compound  space group  case  functional  remark  result
monoclinic ZrO2  P21/c, #14  Nb_{Zr}-O_{i} complex, charge -1, atom: Nb with 8 O at 1.94 to 2.48 Å, part of the defect  r2SCAN ΔSCF  such values missed their lab check, which had only other elements  Nb 3d core-level shift with respect to Nb_Zr in the +1 charge state -0.70 eV; Nb 3d BE shift due to initial-state effects, relative to the Nb-on-Zr defect at q = +1 -0.62 eV; final-state contribution to the Nb 3d core-level shift relative to Nb on the Zr site in charge state +1 -0.08 eV
2H-WSe2  P63/mmc  Nb on W's site next to P on Se's site, 2H polytype, at the measured lattice, charge 0, atom: Nb with 1 P at 2.43 Å and 5 Se at 2.56 to 2.59 Å, part of the defect  PBEsol ΔSCF on r2SCAN geometries  such values missed their lab check, which had only other elements  Nb 3d core-level shift with respect to Nb_W in the -1 charge state 0.17 eV